Calculated properties

| Formula | Space group | Method | Result |
|---|---|---|---|
| tetragonal IrBaN | #131 | DFT-r2SCAN | PDOS(EF) of barium 5d orbitals per eV per atom of Ba 0.26; PDOS(EF) of iridium 5d orbitals per eV per atom of Ir 0.45; PDOS(EF) of nitrogen 2p orbitals per eV per atom of N 0.22 |
| CaIrGe2 | Cmcm | DFT-r2SCAN | PDOS(EF) of calcium 3d orbitals per eV per atom of Ca 0.26; PDOS(EF) of iridium 5d orbitals per eV per atom of Ir 0.47; PDOS(EF) of germanium 4s orbitals per eV per atom of Ge 0.070; PDOS(EF) of germanium 4p orbitals per eV per atom of Ge 0.31 |
| tetragonal BiSn5Sb4 | #139 | r2SCAN+rVV10 | PDOS(EF) of tin 5s orbitals per eV per atom of Sn 0.098; PDOS(EF) of tin 5p orbitals per eV per atom of Sn 0.24; PDOS(EF) of bismuth 6s orbitals per eV per atom of Bi 0.025; PDOS(EF) of bismuth 6p orbitals per eV per atom of Bi 0.37; PDOS(EF) of antimony 5s orbitals per eV per atom of Sb 0.030; PDOS(EF) of antimony 5p orbitals per eV per atom of Sb 0.38 |
| orthorhombic Al5Ru6Si | #65 | DFT-r2SCAN | PDOS(EF) of ruthenium 4d orbitals per eV per atom of Ru 1.17; PDOS(EF) of aluminum 3p orbitals per eV per atom of Al 0.14; PDOS(EF) of silicon 3p orbitals per eV per atom of Si 0.13 |